Calculated properties

r²SCAN+rVV10 gives K2PtC2 (P-3m1) a ΔHf of -0.18 eV per atom.
PET-OMat-S+D3(BJ) (machine-learned potential) predicts that BiGaSeTe2 (R3m) has a ΔHf of -0.24 eV per atom.
Experimentally, SnBi2Te4 (R-3m) has a formation enthalpy of -170.5 kJ/mol (298 K, EMF). DFT (PBE) gives SnBi2Te4 (I-4m2) a ΔHf of -0.14 eV per atom.
PET-OMat-S (machine-learned potential) predicts that Co4B3 (C2/c) has a ΔHf of -0.27 eV per atom.
SevenNet-l3i5 (machine-learned potential) gives GaSbTe3 (Cc) a ΔHf of -0.16 eV per atom.
SevenNet-0 (machine-learned potential) gives MgGeN2 (P21/c) a ΔHf of -0.56 eV per atom.
DFT (r2SCAN) predicts that Ta7WCN5 (Amm2) (remark: doubtful: it includes the strain energy of another functional's geometry) has a ΔHf of -0.86 eV per atom.
Measurements on GaP (cubic, F-43m) find a formation enthalpy of -102 kJ/mol. PET-OMAD-S (machine-learned potential) predicts that GaP (P-6m2) has a ΔHf of 0.07 eV per atom.
LAK predicts that PtMn (P4/mmm) (remark: doubtful: it includes the strain energy of another functional's geometry) has a ΔHf of -0.66 eV per atom.
TPSS gives BaPbRu2O6 (Imm2) (remark: doubtful: it includes the strain energy of another functional's geometry) a ΔHf of -1.40 eV per atom.
DFT (PBE) gives Cd5S3Te2 (R3m) a ΔHf of -0.53 eV per atom.
DFT (PBEsol) predicts that ordered Sn0.25Ge0.5Si0.25O2 (Imm2) has a ΔHf of -1.94 eV per atom.
DFT (r2SCAN) predicts that Ta2NbPAs2 (Pm) (remark: doubtful: it includes the strain energy of another functional's geometry) has a ΔHf of -0.29 eV per atom.
PBE+D3 gives Pb3Si2C3 (Pm) (remark: doubtful: it includes the strain energy of another functional's geometry) a ΔHf of 0.80 eV per atom.
PET-MAD-S 1.6 (machine-learned potential) gives Ag3In4 (Amm2) a ΔHf of 0.00 eV per atom.
Experimentally, Mg3P2 (Ia-3) has a formation enthalpy of -464.6 kJ/mol, or -0.9631 eV/atom (298 K, relative to white phosphorus). SevenNet-l3i5 (machine-learned potential) predicts that Mg3P2 (P-3m1) has a ΔHf of -0.63 eV per atom.
MACE-MPA-0 (machine-learned potential) predicts that Sr2TiReO6 (Fm-3m) has a ΔHf of -2.74 eV per atom.
MACE-MPA-0 (machine-learned potential) gives NaLaTi2O6 (Cmmm) a ΔHf of -3.18 eV per atom.
DFT (PBE) gives antiperovskite Sc3InN (Pm-3m) a ΔHf of -1.12 eV per atom.
DFT (r2SCAN) predicts that Ba2CdGeO5 (Pmm2) has a ΔHf of -2.06 eV per atom.
DFT (LDA) gives ReSSe (P-6m2) (remark: doubtful: it includes the strain energy of another functional's geometry) a ΔHf of -0.29 eV per atom.
SevenNet-0 (machine-learned potential) predicts that ordered YSc1.5In0.5N3 (Cm) has a ΔHf of -1.50 eV per atom.
In the lab, SiO2 (P42/mnm) shows a formation enthalpy of -874.4 kJ/mol (stishovite, 298 K). DFT (r2SCAN) gives stishovite (SiO2) (P42/mnm) (remark: doubtful: it includes the strain energy of another functional's geometry) a ΔHf of -2.91 eV per atom.
PW91 gives YScSi2O7 (C2) (remark: doubtful: it includes the strain energy of another functional's geometry) a ΔHf of -3.21 eV per atom.
Experimentally, Sb2Te3 (R-3m) has a formation enthalpy of -56.5 kJ/mol (rhombohedral, 298 K). PBE+D3(BJ) gives Sb2Te3 (R-3m) a ΔHf of -0.13 eV per atom.
PBE+U predicts that Pb2CrTaO6 (Fm-3m) has a ΔHf of -2.37 eV per atom.
SevenNet-l3i5 (machine-learned potential) gives SiTa (P63/mmc) (remark: doubtful: it relaxed to a cell whose proportions differ from the given one's by over 8%) a ΔHf of -0.39 eV per atom.
DFT (PBEsol) gives ScGa3O6 (Cm) a ΔHf of -2.28 eV per atom.
PET-OMAD-S+D3(BJ) (machine-learned potential) predicts that ordered Sc0.25Ga0.25Al0.5N (P-42m) has a ΔHf of -1.32 eV per atom.
optB88-vdW gives MgGePb2N4 (Ama2) a ΔHf of 0.11 eV per atom.
WC predicts that FeSnN2 (P3m1) (remark: doubtful: it includes the strain energy of another functional's geometry) has a ΔHf of 0.28 eV per atom.
DFT (PBEsol) predicts that Co3NiSi4 (R3) has a ΔHf of -0.69 eV per atom.